Simulation summary

Compound & System & Method & Remark & Result \\
\hline
Cl on O's site in amorphous Ga-Zn oxide (Ga:Zn = 1:1) & at an O site originally bonded to Ga at 1.84 Å, Ga at 1.89 Å, Zn at 1.91 Å & HISS & a learned potential made the glass; not checked against measurements; one site in one model & energy change on filling the oxygen vacancy from ½Cl$_2$ (charge 0 before and +1 after, Fermi level at the conduction band edge, negative if favourable) -1.12 eV; energy change on filling the oxygen vacancy from ½Cl$_2$ (charge +2 before and +1 after, Fermi level at the conduction band edge, negative if favourable) -3.20 eV \\
B$_2$H$_6$ on bare C-type (bixbyite) Y$_2$O$_3$(111) & undissociated, 0.52 molecules/nm² & ωB97M-V//r²SCAN+rVV10 & not checked against measurements; at best metastable, as a reacted form is lower in r2SCAN+rVV10 & adsorption energy, defined as E(adsorbate/surface) − E(surface) − E(free adsorbate) -0.66 eV \\
amorphous SiO$_2$ network & reaction Si-O + H2 → Si-H + H-O of one molecule with one Si-O bond, on average for 3 bonds taken as representative & rev-vdW-DF2 on r²SCAN+rVV10 geometries & the same calculation in r2SCAN+rVV10 missed its lab check on reaction energies; a learned potential made the glass & energy change on reaction, starting from the free gas and the gas-free glass (negative when favoured) 1.48 eV \\
amorphous indium gallium oxide with an atomic In:Ga ratio of 3:1 & O atom (bonded to 2 In and 1 Ga; 2.90 Å from the defect) at an O vacancy (charge 0; the missing O was bonded to 2 In and 1 Ga; nearest metals Ga at 1.6 Å, In at 2.2 Å, In at 2.6 Å, Ga at 3.0 Å and In at 3.6 Å) & HSE06 on r²SCAN geometries & such values missed their lab check; a learned potential made the glass & ¹⁷O quadrupole coupling constant (C_Q) 3.82 MHz \\
amorphous InGaZnO4 of low density (5.24 g/cm³) & Ga atom (neighbours O at 1.80, 1.82 and 1.90 Å; nearest metal Ga at 2.95 Å; 1.76 Å from the defect) with the most spin in its sphere at an O vacancy (charge +1; the missing O was bonded to 2 Ga and 1 Zn; nearest metals Ga at 1.8 Å, Ga at 1.8 Å, Zn at 2.2 Å, Ga at 3.2 Å and In at 3.4 Å) & LAK on r²SCAN geometries & not checked against measurements; a learned potential made the glass; the isotropic part lacks core polarization; this form is never the stable one in HSE06 & isotropic hyperfine parameter for ⁶⁹Ga 842 MHz; smallest-magnitude principal value of the ⁶⁹Ga hyperfine tensor 789 MHz; ⁶⁹Ga hyperfine coupling A$_{yy}$ (intermediate-magnitude principal value) 794 MHz; principal ⁶⁹Ga hyperfine coupling constant of largest magnitude 943 MHz \\
gas-phase dissociative ionization e⁻ + GeMe3Br → GeMe3⁺ + Br + 2 e⁻ & - & PBE0-D3(BJ)//ωB97X-D3(BJ) & not checked against measurements & thermochemical threshold at 0 K 10.13 eV \\
non-crystalline In–Ga–Zn oxide with [In]:[Ga]:[Zn] = 1:4:1 & O atom (bonded to 3 Ga and 1 Zn; 3.10 Å from the defect) at interstitial H (charge -1; as H on metal; nearest metals Zn at 1.6 Å, Ga at 1.8 Å, Ga at 2.7 Å, Ga at 3.4 Å and Ga at 3.4 Å) & r²SCAN & such values missed their lab check; a learned potential made the glass; usually not the lowest form at this charge; the sign means little, as η is near 1 & ¹⁷O quadrupole coupling constant (C_Q) -2.39 MHz; quadrupole asymmetry parameter η 0.93 \\
gas-phase ion-pair dissociation e⁻ + ZrOI2 → ZrI2⁺ + O⁻ + e⁻ & - & B2GP-PLYP-D3(BJ)//ωB97X-D3(BJ) & not checked against measurements & thermochemical threshold at 0 K 13.30 eV \\
addition reaction RuOF$_4$ + H$_2$O → Ru(OH)$_2$F$_4$ in the gas phase & - & transition-state theory with Eckart tunneling on PBE0-D3(BJ)//ωB97X-D3(BJ) & not checked against measurements; spin-contaminated; needs a change of spin, so may be far slower; may be far slower at low pressure & log10 of the high-pressure rate constant k$_∞$ (cm³ molecule⁻¹ s⁻¹) on the triplet potential energy surface at T = 100 °C -25.5; log10 of the high-pressure rate constant k$_∞$ (cm³ molecule⁻¹ s⁻¹) on the triplet potential energy surface at T = 200 °C -22.7; log10 of the high-pressure rate constant k$_∞$ (cm³ molecule⁻¹ s⁻¹) on the triplet potential energy surface at T = 300 °C -20.8; log10 of the high-pressure rate constant k$_∞$ (cm³ molecule⁻¹ s⁻¹) on the triplet potential energy surface at T = 400 °C -19.5 \\
MoO$_2$Br$_2$_ads → MoOBr$_2$_ads + O_ads on silicon-terminated Mo$_3$Si(110) & - & rev-vdW-DF2 & it probably has a faster way to split & transition-state Mo–O bond length for the bond being broken 2.70 Å; ν$_{imag}$ of the transition state (magnitude, slab frozen) 214 cm-1; Bader charge on the adsorbate in the transition state (net) -2.85 e; E$_{ZPE}$(TS) − E$_{ZPE}$(IS) -0.03 eV \\
gas-phase reaction BHI2 → BI + HI & - & PBE0-D3(BJ) & the same calculation in ωB97M-V missed its lab check on main-group barriers; the saddle lies below the separated products & activation enthalpy of an individual reaction step at 298 K 346.5 kJ mol⁻¹; single-step activation entropy at 298 K and 1 bar 38 J/(mol K) \\
gas-phase dissociation Co(NH2)(chd) → Co(chd) + NH2 & chd: 1,3-cyclohexadiene & PBE0-D3(BJ)//ωB97X-D3(BJ) & not checked against measurements; a ground state's spin is unsure & energy required to break the bond at T = 0 K 3.42 eV \\
clean m-HfO$_2$($\bar{1}$11) & surface Hf atom (bonded to 6 O, and to N of the adsorbate; 1.2 Å below the adsorbate-free surface's top heavy atom) beside reacted SiMe2(NMe2)2 (split into C4H12NSi (on Hf and O) and C2H6N (on Hf)), adsorbate coverage of 0.76 per nm² & r²SCAN ΔSCF on r²SCAN+rVV10 geometries & its lab check passed, but had no case like this; its calibration, in a metal, may not carry over; other products may be lower; less sure for a transition metal in a compound & BE(Hf 4f7/2) relative to E$_{vac}$ of the surface prior to adsorption (single-line experimental calibration) 21.03 eV \\
O vacancy with 2 added F near the a-SiO$_2$/a-InGaZnO$_4$ interface (model 2) & 1.3 Å from interface 2 on the amorphous InGaZnO$_4$ side & HISS & one site in one model; a lower structure may be missing; not checked against measurements & reaction energy of passivation with F$_2$ as the atomic reservoir, E$_F$ at midgap of amorphous InGaZnO$_4$ (negative if exothermic) -5.54 eV; passivation energy, 2 HF in and H$_2$ out, exothermic < 0, Fermi level at amorphous InGaZnO$_4$ mid-gap 0.54 eV \\
bare molybdenum(110) & reaction aniline → NHPh* + H* (by N-H scission), cell footprint 1.12 nm² & r²SCAN+rVV10 & - & d$_{TS}$(N–H) of the bond cleaved in the reaction 1.40 Å; lower bound on ν$_{imag}$ of the transition state 1365 cm-1; ZPE correction to the transition-state energy, relative to the separated reactants -0.28 eV \\
Si adatom on free-standing monolayer 2H-WS$_2$ & - & HSE06 & the carrier is lower when delocalised; such values missed their lab check & (0/-1) thermodynamic transition level above the valence band edge 2.73 eV; (0/-1) thermodynamic transition level below the conduction band edge -0.37 eV; absolute (0/-1) transition level (vacuum level = 0) -3.38 eV \\
europium-doped Hf$_{0.5}$Zr$_{0.5}$O$_2$ in the polar Pca2_1 phase, Eu on 18.8% of cation sites with compensating V_O on 4.69% of O sites & at zero stress, single quasirandom Hf$_{13}$Zr$_{13}$Eu$_6$O$_{61}$ supercell without domain walls, tensor axes: 1 long axis, 3 along P (P = 0 in fluorite) & r²SCAN+rVV10 & not checked against measurements; the polar phase is strongly distorted; a more distorted form of the stress-free polar phase is lower & elastic modulus C44 60 GPa; elastic modulus C55 65 GPa; elastic modulus C66 79 GPa \\
gas-phase dissociative ionization e⁻ + Sn(vinyl)4 → Sn(vinyl)3⁺ + C2H3 + 2 e⁻ & - & PBE0-D3(BJ)//ωB97X-D3(BJ) & not checked against measurements & thermochemical threshold at 0 K 9.30 eV \\
the gas-phase reaction Al(C2H5)F2 → AlHF2 + C2H4 & - & rev-vdW-DF2//PBE0-D3(BJ) & the same calculation in ωB97M-V missed its lab check on main-group barriers & activation enthalpy of an individual reaction step at 298 K 145.9 kJ mol⁻¹ \\
adsorbate-free rutile-type SnO$_2$(110) & reaction Sn* + CF3COOH(g) → Sn(CF3COO)* + H* (on O) at a top Sn atom (originally bonded to 5 O), simulation cell with a 1.29 nm² cross-section parallel to the surface & RPBE//r²SCAN+rVV10 & not checked against measurements; sensitive to the slab's thickness & reaction energy of the ligand uptake step -1.61 eV \\
Ag_6 cluster on the clean α-Al$_2$O$_3$(0001) surface & unreacted adsorbed state & rev-vdW-DF2 & the same calculation in r2SCAN+rVV10 missed its lab check; the flat form isn't level & energy of the heaped or upright form less the flat-lying form 0.45 eV \\
bare ruthenium(0001) & reaction Ru(tmm)(CO)3 → Ru(tmm)(CO)2* + CO* (Ru(tmm)(CO)3 = tricarbonyl(trimethylenemethane)ruthenium) at a full inhibitor layer of butylamine (bound by BuNH2 → C4H10N* + ½ H2; 2.5 per nm²), less one molecule per cell,, cell footprint 1.57 nm² & optB88-vdW//r²SCAN+rVV10 & not checked against measurements & transition-state energy relative to the separated reactants -3.18 eV; activation barrier relative to the adsorbed state 0.07 eV; ΔE‡ shift of the TS level by the inhibitor (inhibited − uninhibited, best site on each) -0.03 eV; E(adsorbed products) − E(separated reactants) -3.45 eV \\
gaseous MoO2H2 & name: dihydridodioxomolybdenum & ωB97M-V without VV10//ωB97X-D3(BJ) & - & magnitude of the dipole moment 2.30 D \\
a-SiO$_2$ (1 OH per 6 Si, Si$_{36}$O$_{75}$H$_6$ supercell) & one Xe atom, bottleneck in one glass cell, ring composition 10 Si + 10 O, center-to-nearest-atom distance 1.85 Å in the unperturbed host, shortest contact r(Xe···H) = 2.86 Å & PBE0-D3(BJ) on r²SCAN+rVV10 geometries & not checked against measurements; the glass is a bond-switching model & activation energy of permeability (peak of the lowest-barrier path across the glass, gas-phase reference) 2.54 eV; diffusion barrier (highest point on the lowest-barrier path through the glass, relative to the lowest-energy site) 2.64 eV \\